Calculated properties

Crystal, System, Method, Remark, Result
gaseous MoCpMe, name: (cyclopentadienyl)(methyl)molybdenum, r2SCAN-D4//ωB97X-D3(BJ), -, electronic energy of the quintet relative to the triplet 0.28 eV
gaseous Ru(acac)⁺, "triplet, cation of: (acetylacetonato)ruthenium", PBE0-D3(BJ)//ωB97X-D3(BJ), -, electronic energy of the quintet relative to the triplet 0.37 eV
gaseous FeCpCl(CO), name: carbonylchloro(cyclopentadienyl)iron, B2GP-PLYP-D3(BJ)//ωB97X-D3(BJ), a ground state's spin is unsure, electronic energy of the quintet relative to the triplet 0.09 eV
gaseous RhF(OH)⁺, "triplet, cation of: fluoro(hydroxo)rhodium", ωB97M-V//ωB97X-D3(BJ), -, electronic energy of the quintet relative to the triplet 0.41 eV
gaseous ReO(NH2), name: amidooxorhenium, r2SCAN-D4//ωB97X-D3(BJ), -, electronic energy of the quintet relative to the triplet 0.37 eV
gaseous Mo(MeCp)⁺, "triplet, cation of: (methylcyclopentadienyl)molybdenum", ωB97M-V//ωB97X-D3(BJ), -, electronic energy of the quintet relative to the triplet 0.24 eV
gaseous V(OH)2⁻, "triplet, anion of: dihydroxovanadium", r2SCAN-D4//ωB97X-D3(BJ), a ground state's spin is unsure, electronic energy of the quintet relative to the triplet -0.06 eV
gaseous OsOCl⁺, "triplet, cation of: chlorooxoosmium", ωB97M-V//ωB97X-D3(BJ), a ground state's spin is unsure, electronic energy of the quintet relative to the triplet 0.48 eV
gaseous RhOBr, name: bromooxorhodium, PBE0-D3(BJ)//ωB97X-D3(BJ), -, electronic energy of the quintet relative to the triplet 0.43 eV
gaseous Mo(CO)(CNMe), name: carbonyl(methyl isocyanide)molybdenum, PBE0-D3(BJ)//ωB97X-D3(BJ), a ground state's spin is unsure, electronic energy of the quintet relative to the triplet 0.18 eV
gaseous Re(O)H, name: hydridooxorhenium, r2SCAN-D4//ωB97X-D3(BJ), a ground state's spin is unsure, electronic energy of the quintet relative to the triplet -0.08 eV
gaseous OsCp⁻, "triplet, anion of: (cyclopentadienyl)osmium", ωB97M-V//ωB97X-D3(BJ), a ground state's spin is unsure, electronic energy of the quintet relative to the triplet 0.10 eV
gaseous Mo(NtBu), name: (tert-butylimido)molybdenum, r2SCAN-D4//ωB97X-D3(BJ), a ground state's spin is unsure, electronic energy of the quintet relative to the triplet -0.35 eV
gaseous WCp(CO)⁺, "triplet, cation of: carbonyl(cyclopentadienyl)tungsten", ωB97M-V//ωB97X-D3(BJ), -, electronic energy of the quintet relative to the triplet 0.26 eV
gaseous VI2⁺, "triplet, cation of: vanadium diiodide", r2SCAN-D4//ωB97X-D3(BJ), -, electronic energy of the quintet relative to the triplet 0.81 eV
gaseous WCp(NO), name: (cyclopentadienyl)(nitrosyl)tungsten, r2SCAN-D4//ωB97X-D3(BJ), a ground state's spin is unsure, electronic energy of the quintet relative to the triplet 0.26 eV; E_el(S = 0) − E_el(S = 1) 0.14 eV
gaseous ReOBr, name: bromooxorhenium, B2GP-PLYP-D3(BJ)//ωB97X-D3(BJ), -, electronic energy of the quintet relative to the triplet 0.41 eV
gaseous TaH, name: tantalum monohydride, PBE0-D3(BJ)//ωB97X-D3(BJ), a ground state's spin is unsure, electronic energy of the quintet relative to the triplet -0.21 eV
gaseous Mo(EtCp)(CO)⁻, "triplet, anion of: carbonyl(ethylcyclopentadienyl)molybdenum", PBE0-D3(BJ)//ωB97X-D3(BJ), a ground state's spin is unsure, electronic energy of the quintet relative to the triplet 0.01 eV
gaseous WHF2⁻, "triplet, anion of: difluorohydridotungsten", PBE0-D3(BJ)//ωB97X-D3(BJ), a ground state's spin is unsure, electronic energy of the quintet relative to the triplet 0.01 eV
gaseous OsBr3⁺, "triplet, cation of: osmium tribromide", r2SCAN-D4//ωB97X-D3(BJ), -, electronic energy of the quintet relative to the triplet 0.41 eV
gaseous Os(OH)2, name: dihydroxoosmium, PBE0-D3(BJ)//ωB97X-D3(BJ), a ground state's spin is unsure, electronic energy of the quintet relative to the triplet 0.10 eV
gaseous MoCpBr2⁻, "triplet, anion of: dibromo(cyclopentadienyl)molybdenum", B2GP-PLYP-D3(BJ)//ωB97X-D3(BJ), -, electronic energy of the quintet relative to the triplet 0.32 eV
gaseous RhO⁻, "triplet, anion of: rhodium monoxide", PBE0-D3(BJ)//ωB97X-D3(BJ), -, electronic energy of the quintet relative to the triplet 0.38 eV
gaseous RhO⁺, "triplet, cation of: rhodium monoxide", r2SCAN-D4//ωB97X-D3(BJ), -, electronic energy of the quintet relative to the triplet 0.20 eV
gaseous RuF2(OH)⁺, "triplet, cation of: difluoro(hydroxo)ruthenium", r2SCAN-D4//ωB97X-D3(BJ), -, electronic energy of the quintet relative to the triplet 0.05 eV
gaseous NbS⁻, "triplet, anion of: niobium monosulfide", r2SCAN-D4//ωB97X-D3(BJ), a ground state's spin is unsure, electronic energy of the quintet relative to the triplet -0.02 eV
gaseous WF3⁻, "triplet, anion of: tungsten trifluoride", ωB97M-V//ωB97X-D3(BJ), -, electronic energy of the quintet relative to the triplet 0.50 eV
gaseous Mo(CO)(PH3), name: carbonyl(phosphine)molybdenum, B2GP-PLYP-D3(BJ)//ωB97X-D3(BJ), a ground state's spin is unsure; the neutral has a lower form, electronic energy of the quintet relative to the triplet 0.42 eV
gaseous IrI2⁺, "triplet, cation of: iridium diiodide", r2SCAN-D4//ωB97X-D3(BJ), a ground state's spin is unsure, electronic energy of the quintet relative to the triplet -0.10 eV